aqueous cleavage of the Si-Sb bond of SiH2(OH)-SbH2 (a cluster model of antimony-doped silicon) by HF2⁻, 3 extra explicit H2O, [etchant] = 1 M, associative pathway by ωB97M-V/C-PCM//B3LYP-D4 (remark: this method missed its lab check; the vibrations don't confirm a saddle) → Gibbs energy barrier at 25 °C (largest rise from the reactants or any minimum reached first) 47.3 kJ/mol, log10 of the Eyring rate per bond in s⁻¹ (25 °C, 1 mol/L of etchant) 4.5
rupture of the Si–N linkage of SiF₃–NHSiH₃ (a molecular model of silicon nitride) on reaction with the F⁻ ion in water, 1 further explicit water, etchant at 1 mol/L, an alternative to the lowest path found, associative path by r2SCAN-D4/SMD//B3LYP-D4 (remark: this method missed its lab check; with so few waters the separated reactants lie too high, so the etchant seems too reactive; ωB97M-V's Si-N barriers are far below those from measured etch rates) → Gibbs energy barrier at 25 °C (largest rise from the reactants or any minimum reached first) 81.1 kJ/mol
aqueous cleavage of the Ge-S bond of Ge(OH)3-SGeH3 (a cluster model of sulfur-passivated germanium) by HF with H3O⁺, with 3 extra water molecules treated explicitly, 1 mol L⁻¹ preassembled etchant, via an associative pathway by r2SCAN-D4/SMD//B3LYP-D4 (remark: this method missed its lab check) → Gibbs energy barrier at 25 °C (largest rise from the reactants or any minimum reached first) 56.6 kJ/mol, log10 of the Eyring rate per bond in s⁻¹ (25 °C, 1 mol/L of preassociated etchant) 2.9
reaction [GeF₄–F]⁻(aq) + H2O (Ge–F bond scission), 3 additional explicit water molecules, pure water, associative mechanism by r2SCAN-D4/SMD//B3LYP-D4 (remark: this method missed its lab check) → Gibbs energy barrier at 25 °C (largest rise from the reactants or any minimum reached first) 61.0 kJ/mol, log10 of the Eyring rate per bond in s⁻¹ (25 °C, in pure water) 2.1
the aqueous oxidation of the Ge-H bond of Ge(GeH3)2F-H (a cluster model of germanium) by HO2⁻, 3 further explicit waters, etchant at 1 mol/L, multistep oxidation by r2SCAN-D4/SMD//B3LYP-D4 (remark: this method missed its lab check; ωB97M-V's barriers for Ge and SiGe are far above those from measured etch rates) → Gibbs energy barrier at 25 °C (largest rise from the reactants or any minimum reached first) 69.1 kJ/mol, log10 of the Eyring rate per bond in s⁻¹ (25 °C, 1 mol/L of etchant) 0.7
water-induced Si–H scission in the Si model cluster SiH(SiH₃)₂-H under aqueous conditions, no further explicit waters, etchant at 1 mol/L, direct path with no adduct by r2SCAN-D4/SMD//B3LYP-D4 (remark: this method missed its lab check) → Gibbs energy barrier at 25 °C (largest rise from the reactants or any minimum reached first) 167.6 kJ/mol, log10 of the Eyring rate per bond in s⁻¹ (25 °C, in pure water) -16.6
Si–N bond-breaking reaction between OH⁻ and a cluster mimicking silicon nitride (Si(OH)₃-NH₂) under aqueous conditions, 4 extra explicit H2O, [etchant] = 1 M, associative pathway by ωB97M-V/C-PCM//B3LYP-D4 (remark: this method missed its lab check; ωB97M-V's Si-N barriers are far below those from measured etch rates) → Gibbs energy barrier at 25 °C (largest rise from the reactants or any minimum reached first) 47.7 kJ/mol, log10 of the Eyring rate per bond in s⁻¹ (25 °C, 1 mol/L of etchant) 4.4
aqueous cleavage of the Si-O bond of SiF3-OSi(OH)3 (a cluster model of SiO2) by water (helped by NH4⁺), 3 additional explicit waters, etchant concentration 1 mol/L, associative mechanism, alternative to the lowest-energy path located by PBE0-D3(BJ)/SMD//B3LYP-D4 (remark: this method missed its lab check) → Gibbs energy barrier at 25 °C (largest rise from the reactants or any minimum reached first) 42.5 kJ/mol
the aqueous cleavage of the Si-N bond of Si(NH2)3-N(CH3)SiH3 (a cluster model of SiCN) by HF, 3 further explicit waters, etchant at 1 mol/L, an alternative to the lowest path found, associative path by r2SCAN-D4/SMD//B3LYP-D4 (remark: this method missed its lab check; ωB97M-V's Si-N barriers are far below those from measured etch rates) → Gibbs energy barrier at 25 °C (largest rise from the reactants or any minimum reached first) 54.9 kJ/mol
the aqueous cleavage of the Si-N bond of Si(OH)3-N(SiH3)2 (a cluster model of silicon nitride) by HF with HCl, 3 further explicit waters, etchant at 1 mol/L, its parts already together, associative path by PBE0-D3(BJ)/SMD//B3LYP-D4 (remark: this method missed its lab check; ωB97M-V's Si-N barriers are far below those from measured etch rates) → Gibbs energy barrier at 25 °C (largest rise from the reactants or any minimum reached first) 56.9 kJ/mol, log10 of the Eyring rate per bond in s⁻¹ (25 °C, 1 mol/L of preassociated etchant) 2.8
aqueous cleavage of the Sb-O bond of Sb(OH)2-OSb(OH)2 (a cluster model of the native oxide of a III-V compound of Sb) by HF, 3 extra explicit H2O, [etchant] = 1 M, associative pathway by ωB97M-V/C-PCM//B3LYP-D4 (remark: this method missed its lab check) → Gibbs energy barrier at 25 °C (largest rise from the reactants or any minimum reached first, even off the path) 36.6 kJ/mol, log10 of the Eyring rate per bond in s⁻¹ (25 °C, 1 mol/L of etchant) 6.4
H₃PO₄-assisted hydrolysis of the Si–N bond of Si(OH)₂-NH in the Si(OH)₂NH(SiH₂NH)₂ ring (a silicon nitride cluster model) in aqueous solution, 3 additional explicit waters, etchant concentration 1 mol/L, associative mechanism, alternative to the lowest-energy path located by ωB97M-V/C-PCM//B3LYP-D4 (remark: this method missed its lab check; ωB97M-V's Si-N barriers are far below those from measured etch rates) → Gibbs energy barrier at 25 °C (largest rise from the reactants or any minimum reached first) 46.3 kJ/mol
cleavage of the Si–Si bond in the Si cluster model SiHF₂-SiH₃ by aqueous OH⁻, 3 extra explicit H2O, [etchant] = 1 M, associative pathway by ωB97M-V/C-PCM//B3LYP-D4 (remark: this method missed its lab check) → Gibbs energy barrier at 25 °C (largest rise from the reactants or any minimum reached first) 40.8 kJ/mol, log10 of the Eyring rate per bond in s⁻¹ (25 °C, 1 mol/L of etchant) 5.7
Si–N bond cleavage in Si(NH₂)₃-NHSi(CH₃)₃ (a cluster model of SiCN) by HF together with H₃O⁺ in aqueous solution, 3 further explicit waters, etchant at 1 mol/L, its parts already together, a second alternative to the lowest path found, associative path by r2SCAN-D4/SMD//B3LYP-D4 (remark: this method missed its lab check; ωB97M-V's Si-N barriers are far below those from measured etch rates) → Gibbs energy barrier at 25 °C (largest rise from the reactants or any minimum reached first) 49.4 kJ/mol
aqueous Si(OH)₃-CH₂CH₂SiH₃ + HF reaction (Si-C cleavage, SiC or SiCO cluster model), 3 further explicit waters, etchant at 1 mol/L, a second alternative to the lowest path found, dissociative path by LC-ωPBE-D3(BJ)/SMD//B3LYP-D4 (remark: this method missed its lab check) → Gibbs energy barrier at 25 °C (largest rise from the reactants or any minimum reached first) 179.5 kJ/mol
aqueous cleavage of the Ge-N bond of Ge(OH)3-NHGeH3 (a cluster model of germanium oxynitride) by acid hydrolysis with H3O⁺, 3 extra explicit H2O, [etchant] = 1 M, associative pathway by ωB97M-V/C-PCM//B3LYP-D4 (remark: this method missed its lab check) → Gibbs energy barrier at 25 °C (largest rise from the reactants or any minimum reached first) 54.5 kJ/mol, log10 of the Eyring rate per bond in s⁻¹ (25 °C, 1 mol/L of etchant) 3.3
reaction in water in which HO₂⁻ retains its O–O bond while cleaving the Si–O bond of a Si(OSiH₃)F₂-OSiH₃ cluster used to model SiO₂, 3 extra explicit H2O, [etchant] = 1 M, associative pathway by r2SCAN-D4/SMD//B3LYP-D4 (remark: this method missed its lab check) → Gibbs energy barrier at 25 °C (largest rise from the reactants or any minimum reached first, even off the path) 55.9 kJ/mol, log10 of the Eyring rate per bond in s⁻¹ (25 °C, 1 mol/L of etchant) 3.0
aqueous cleavage of the Hf-O bond of Hf(OH)3-OTi(OH)3 (a cluster model of doped or mixed HfO2) by acid hydrolysis with H3O⁺, 3 additional explicit water molecules, 1 M etchant, hydrolysis by r2SCAN-D4/SMD//B3LYP-D4 (remark: this method missed its lab check; the metal has fewer neighbors than in many solids, so may react far more easily than its film; the metal may hold too few waters; ωB97M-V's barriers on metals are below measured ones; forms with a further bridge, which can be much lower, were left out) → Gibbs energy barrier at 25 °C (largest rise from the reactants or any minimum reached first) 69.6 kJ/mol, log10 of the Eyring rate per bond in s⁻¹ (25 °C, 1 mol/L of etchant) 0.6
aqueous oxidation of the Si-Si bond of SiH(OH)-SiH2 in the ring SiH(OH)(SiH2)4 (a cluster model of amorphous silicon) by H2O2, stepwise oxidative pathway, 1 M etchant, 3 added explicit waters by ωB97M-V/SMD//B3LYP-D4 (remark: this method missed its lab check) → Gibbs energy barrier at 25 °C (largest rise from the reactants or any minimum reached first) 87.1 kJ/mol, log10 of the Eyring rate per bond in s⁻¹ (25 °C, 1 mol/L of etchant) -2.5, log10 of the second-order Eyring rate constant per bond in L mol⁻¹ s⁻¹ (25 °C, dilute limit) -2.5
water-induced Si–Si bond scission in the Si(OH)₃-SiH₂OH cluster model of silicon in aqueous solution, competing associative path, not the lowest found, 3 extra explicit waters, pure water by ωB97M-V/C-PCM//B3LYP-D4 (remark: this method missed its lab check) → Gibbs energy barrier at 25 °C (largest rise from the reactants or any minimum reached first) 111.2 kJ/mol
the aqueous cleavage of the Ge-Si bond of GeHF2-SiH3 (a cluster model of SiGe) by HF2⁻, 3 further explicit waters, etchant at 1 mol/L, an alternative to the lowest path found, associative path by PBE0-D3(BJ)/SMD//B3LYP-D4 (remark: this method missed its lab check; rough, as a constrained structure stands in for a saddle; ωB97M-V's barriers for Ge and SiGe are far above those from measured etch rates) → Gibbs energy barrier at 25 °C (largest rise from the reactants or any minimum reached first) 148.9 kJ/mol
aqueous oxidation of the Si-H bond of Si(OSiH3)3-H (a cluster model of silicon's native oxide) by H2O2, stepwise oxidative pathway, 1 M etchant, 3 added explicit waters by DLPNO-CCSD(T)/CBS//B3LYP-D4 plus ωB97M-V/SMD solvation (remark: this method missed its lab check) → Gibbs energy barrier at 25 °C (largest rise from the reactants or any minimum reached first) 126.7 kJ/mol, log10 of the Eyring rate per bond in s⁻¹ (25 °C, 1 mol/L of etchant) -9.4
aqueous oxidation of the Si-Si bond of SiH2-SiH2 in the ring SiH2(SiH2)3 (a cluster model of amorphous silicon) by H2O2, with 3 more explicit water molecules and 1 mol dm⁻³ etchant, oxidation in more than one step, not the most favourable route found by r2SCAN-D4/SMD//B3LYP-D4 (remark: this method missed its lab check) → Gibbs energy barrier at 25 °C (largest rise from the reactants or any minimum reached first) 74.0 kJ/mol
aqueous-phase HOCl oxidation of the SiH(SiH₃)₂-SiH₃ cluster model of Si at its Si-Si bond, one-step oxidation, [etchant] = 1 M, 3 extra explicit H2O by DLPNO-CCSD(T)/CBS//B3LYP-D4 plus ωB97M-V/SMD solvation (remark: this method missed its lab check) → Gibbs energy barrier at 25 °C (largest rise from the reactants or any minimum reached first) 112.4 kJ/mol, log10 of the Eyring rate per bond in s⁻¹ (25 °C, 1 mol/L of etchant) -6.9